Simulation summary

formula  symmetry  case  functional  remark  result
an extra Y atom in amorphous Ta3N5  -  charge +3, mean over cells' lowest sites  DFT-r2SCAN  a learned potential made the glass  net atomic charge of Y from Bader analysis 2.16 e; total spin moment of the cell 0.0 Bohr magnetons
ScAl  Pm-3m  Y migration by the vacancy mechanism, starting from Y on Al's site and a vacancy of Al, whose lowest pair has Y moved to Sc's site  DFT-r2SCAN  -  Q_B(Y, TS) from Bader charge analysis 1.13 e; magnetic moment of Y at the transition state 0.13 Bohr magnetons; relaxation volume ΔV_rel at the transition state 29.7 Å^3; d_min(Y-Al) at the TS 2.77 Å; d_min(Y-Sc) at the TS 3.05 Å
Y substituted at the Ru position in non-crystalline Ru46W28N26  -  average over sites  DFT-r2SCAN  a learned potential made the glass  net atomic charge of Y from Bader analysis 1.60 e; Bader atomic volume of Y 12.3 Å^3; magnetic moment on Y 0 Bohr magnetons; NN distance around Y 2.20 Å
excess Y atom in non-crystalline Ni50Zr50  -  relaxation started from the biggest holes in the network, averaged over sites  DFT-r2SCAN  a learned potential made the glass  net Bader charge on Y in the relaxed resting position 1.35 e; QTAIM atomic volume of Y at the equilibrium position 15.9 Å^3; local magnetic moment of Y in the relaxed position 0 Bohr magnetons; d_NN of Y at its relaxed site 2.65 Å
alpha-quartz GeO2  P3121  Y on Ge's site next to Y on Ge's site, charge 0, atom: Y with 6 O at 2.10 to 2.85 Å, part of the defect  DFT-r2SCAN  -  ground-state Bader charge of Y 2.29 e
TiSi2  Fddd  Y_Ti  DFT-r2SCAN  -  q_Bader(Y) 1.36 e; magnetic moment on the Y atom 0 Bohr magnetons; relaxation volume ΔV_rel 16.4 Å^3; shortest Y-Si interatomic distance 2.68 Å; shortest Y-Ti interatomic distance 3.21 Å
an extra Y atom in hydrogenated amorphous silicon carbonitride (SiCN:H) with 21% H  -  charge 0, mean over cells' lowest sites  DFT-r2SCAN  the glass is a bond-switching model; the guest binds to a flaw of the glass in some cells  net atomic charge of Y from Bader analysis 1.94 e; total spin moment of the cell 1 Bohr magnetons
excess Y atom in non-crystalline Ta39Al14N47  -  relaxation started from the biggest holes in the network, averaged over sites  DFT-r2SCAN  a learned potential made the glass  Bader charge of Y at the transition state of the easiest hop 1.88 e; atomic volume of Y from Bader analysis, saddle point of the easiest hop 13.8 Å^3; Y magmom at the transition state of the easiest hop 0 Bohr magnetons; closest-atom distance from Y at the transition state of the lowest-barrier diffusion hop 2.22 Å